First-principles data

r2SCAN run on ZnEuPF (P4/nmm, no. 129) finished: calculated band gap = 0.23 eV